Calculated properties

compound	case	functional	remark	result
interstitial carbon beneath the stepped Ru(10-15) surface	1.0 C atoms/nm², most stable site 2.15 to 4.3 Å deep	rev-vdW-DF2	-	C vib. freq. (fixed host, min. of 3 modes) 540 cm^-1; middle of three vibrational eigenfrequencies with only the C atom free to move 630 cm^-1; C vibrational frequency (highest of three modes, frozen lattice) 633 cm^-1
single C atom inserted into amorphous Ta50N32O18	in one cell, at the most stable site, with nearby atoms Ta 2.13, Ta 2.17, Ta 2.17, Ta 2.18, Ta 2.38, Ta 2.41 Å away	DFT-r2SCAN	a most stable site has a host atom moved to another place, and a lower one may have been missed; a learned potential made the glass	ω_min of the three C vibrational modes in the frozen-host approximation 422 cm^-1; rigid-host ν_vib(C) for the middle of the three modes 657 cm^-1; C vibrational frequency (frozen host, highest of three modes) 710 cm^-1
transition-state structure for C diffusing into NiAl(100) (Al termination)	1.5 C atoms/nm², between its most stable site on the surface and that up to 2.15 Å deep	rev-vdW-DF2	the saddle leads to a state with a displaced host atom	smaller of the two carbon normal-mode frequencies transverse to the reaction path with the host immobilized 408 cm^-1; C vib. freq. (fixed host, higher of 2 modes ⊥ to path) 577 cm^-1